{"formula": "rhombohedral Sr₃PbNiO₆", "sg": "R3̄c", "xc": "r2SCAN+U shifted to the HSE06 gap", "calculated blueshift of the absorption onset from the bandgap [eV]": 0.69, "direct absorption edge (α = 10 μm⁻¹) [eV]": 3.66, "linear absorption coefficient (direct transitions, 589 nm) [per μm]": 0.00, "ideal solar conversion efficiency of a 0.5 micron thick PV cell without phonon-assisted absorption [%]": 6.8}
{"formula": "orthorhombic Na₃CrN₃", "sg": "Cmc2₁", "xc": "r2SCAN shifted to the HSE06 gap", "calculated blueshift of the absorption onset from the bandgap [eV]": 0.29, "direct absorption edge (α = 10 μm⁻¹) [eV]": 1.72, "ideal solar conversion efficiency of a 0.5 micron thick PV cell without phonon-assisted absorption [%]": 23.9}
{"formula": "tetragonal K₂Mg₂BiSb", "sg": "P4mm", "xc": "r2SCAN+rVV10 shifted to the HSE06 gap", "calculated blueshift of the absorption onset from the bandgap [eV]": 0.08, "direct absorption edge (α = 10 μm⁻¹) [eV]": 2.48, "linear absorption coefficient (direct transitions, 589 nm) [per μm]": 4.4, "ideal solar conversion efficiency of a 0.5 micron thick PV cell without phonon-assisted absorption [%]": 28.1}
{"formula": "tetragonal BaCeO₂Cl", "sg": "P4mm", "xc": "r2SCAN+U shifted to the HSE06 gap", "calculated blueshift of the absorption onset from the bandgap [eV]": 0.60, "direct absorption edge (α = 10 μm⁻¹) [eV]": 6.39, "linear absorption coefficient (direct transitions, 589 nm) [per μm]": 0.00, "ideal solar conversion efficiency of a 0.5 micron thick PV cell without phonon-assisted absorption [%]": 3.7}